Calculated properties

Calculations on Na3CuSe2 (space group R-3c) with r2SCAN+rVV10 yield a magnetic moment of 0.00 μB/atom.

With DFT-r2SCAN, we obtain for Cu3Zr4As8 (space group P-4m2, No. 115) a magnetic moment of 0.00 μB/atom.

Calculations on Al16Ni7Zr6 (space group Fm-3m, No. 225) with DFT-r2SCAN yield a magnetic moment of 0.00 μB/atom.

Calculations on ZrFe2P12 (space group C2/c) with r2SCAN+rVV10 yield a magnetic moment of 0.00 μB/atom.

With r2SCAN+rVV10, we obtain for osmium sesquisilicide (space group P-4c2, No. 116) a magnetic moment of 0.00 μB/atom.

With r2SCAN+rVV10, we obtain for Ga2MgLi6 (space group R-3m, No. 166) a magnetic moment of 0.00 μB/atom.

With DFT-r2SCAN, we obtain for K16Na16ZrO3(TeO3)15 (space group P3) a magnetic moment of 0.00 μB/atom.

Calculations on MnLi2Si4O10 (space group P-1, No. 2) with DFT-r2SCAN yield a magnetic moment of 0.00 μB/atom.